Simulation summary

With r2SCAN+D3(BJ), we obtain for rock salt NaH a theoretical smallest direct gap of 5.274 eV.
With HISS, we obtain for a (010)-oriented slab of GaNaO2 (≈7 Å thick, Na → Cu substitution at the outermost Na sites) a theoretical smallest direct gap of 3.970 eV.
With HISS, we obtain for the (010) surface of MgZnTe2 (Pna21) (13.3 Å film) a theoretical smallest direct gap of 3.442 eV.
Calculations on the (010) surface of BaPdO3 (C2/m) (8.4 Å film) with HISS yield a theoretical smallest direct gap of 3.644 eV.